{"formula": "cubic Sc2O3", "sg": "Ia-3", "case": "interstitial Mn, in the lowest form on its migration path", "xc": "PBEsol", "remark": "a rival form or path lies close; the supercell may bias an open shell's anisotropy; not checked against measurements", "lowest eigenvalue of the elastic dipole tensor in charge state +3, with the Fermi level at the VBM (positive for lattice expansion) [eV]": 6.6, "elastic dipole P_mid (intermediate eigenvalue, positive for outward expansion of the crystal), charge +3, EF = VBM [eV]": 10.7, "largest principal elastic dipole component, q = +3, Fermi level referenced to and set at the VBM (positive sign for lattice dilation) [eV]": 15.6}
{"formula": "clean MgO(100) surface", "case": "surface Mg atom (bonded to 5 O, and to F of the adsorbate; 2.2 Å below the adsorbate-free surface's top heavy atom; one of 2 alike) beside reacted hexafluorobutadiene (split into C4F5 (on Mg and O) and F (on Mg)), adsorbed at an areal density of 0.71/nm²", "xc": "HSE06 ΔSCF on r2SCAN+rVV10 geometries", "remark": "its lab check passed, but had no case like this; its calibration, in a metal, may not carry over; other products may be lower", "Mg 2p3/2 binding energy (referenced to the vacuum level of the adsorbate-free surface, calibrated to one measured line) [eV]": 53.56}
{"formula": "trinickel aluminide", "sg": "#221", "case": "vacancies created by randomly removing Ni atoms, defect site fraction 5.8/100 overall, 8% on Ni sites, spin-polarized with FM initial guess", "xc": "PBEsol", "RMS atomic displacement from lattice sites [Å]": 0.05, "ε_max, largest principal strain against the volume-matched perfect crystal, in any cell, ±2 pp [%]": 0.8}
{"formula": "the gas-phase reaction HfCp2Cl2 + Si(OSiH3)3 → HfCp2Cl + SiCl(OSiH3)3", "case": "second reactant: a molecular model of an E′ centre, which is a threefold Si with an unpaired electron; surface modeled: silica", "xc": "PW6B95-D3(BJ)//ωB97X-D3(BJ)", "remark": "not checked against measurements; strong spin-orbit coupling is left out", "enthalpy barrier at 298 K with respect to the free reactants on the doublet potential energy surface [kJ/mol]": -3.1}
{"formula": "N_O defect in a-Ga-Zn-O (Ga/Zn = 5/1)", "case": "Fermi level at the conduction-band minimum, relative to ½N2 and ½O2", "xc": "HISS", "remark": "a learned potential made the glass; not checked against measurements, and a related check on crystals missed; a single hole may be bound too weakly", "σ of the defect formation energy E^f over all sampled sites for q = 0 [eV]": 0.18}
{"formula": "(101) α-cristobalite SiO2 bearing 4.9 CH3 groups bonded to Si per nm²", "case": "etch step (*O)3Si(CH3) + HF(g) + HF(g) → (*O)3SiF + CH4(g) + HF(g) (HF replacing CH3, with a second HF as the proton's relay), cell area 1.63 nm²", "xc": "r2SCAN+rVV10", "Si-F distance at the transition state (a bond that the reaction forms) [Å]": 2.08, "F-H distance at the transition state (a bond that the reaction forms) [Å]": 1.17, "C-H distance at the transition state (a bond that the reaction forms) [Å]": 1.28, "F-H distance at the TS (shorter of the two bonds cleaved) [Å]": 1.12, "F-H distance at the TS (longer of the two bonds cleaved) [Å]": 1.31, "scissile Si–C bond length in the transition structure [Å]": 2.06}
{"formula": "Ge(100)-(2×1) with 0.5 ML SH and 0.5 ML H, one of each per dimer, every SH on the same side of the dimer row", "case": "reaction S-H* + WF6 → S-WF5* + HF (first ligand exchange), 1.28 nm² supercell", "xc": "transition-state theory on RPBE//r2SCAN+rVV10", "remark": "r2SCAN+rVV10 missed its lab check on barriers", "lg(r/s⁻¹) per free surface site, gas → TS, 1 Torr, 100 °C": -24.9, "lg(r/s⁻¹) per free surface site, gas → TS, 1 Torr, 200 °C": -19.7, "lg(r/s⁻¹) per free surface site, gas → TS, 1 Torr, 300 °C": -16.2, "lg(r/s⁻¹) per free surface site, gas → TS, 1 Torr, 400 °C": -13.8}
{"formula": "a-GaZnO (Ga:Zn = 1:5)", "case": "O atom (neighbours Ga at 1.85 Å (which has 4 O), Zn at 1.94 Å (4 O), Zn at 1.99 Å (4 O); 2.36 Å from the defect) at an O vacancy (charge +2; the missing O was bonded to 1 Ga and 2 Zn; nearest metals Zn at 2.0 Å, Zn at 2.7 Å, Ga at 2.7 Å, Zn at 2.8 Å and Zn at 3.0 Å)", "xc": "LAK on r2SCAN geometries", "remark": "such values missed their lab check; a learned potential made the glass; includes a lasting rearrangement of the glass", "¹⁷O quadrupolar coupling constant C_Q [MHz]": 5.18, "ηQ": 0.46}